Calculated properties

crystal; method; remark; result
ZrO2(001) (tetragonal zirconia type)/AgMg(110) interface; r2SCAN+rVV10; -; interlayer distance at the interface 1.96 Å
Ag(100) (Fm-3m) on SrS(100) (Fm-3m), lattice match 2; r2SCAN+rVV10; this method failed a lab check: work of separation; work per unit area to separate the interface into two free surfaces 0.759 J m⁻²